At the HSE06 level, C on O's site in amorphous SrTiO3 (remark: this method failed its lab check; a learned potential made the glass) shows a σ[ε(+1/-2)] over sites, level referenced to the VBM of 0.11 eV.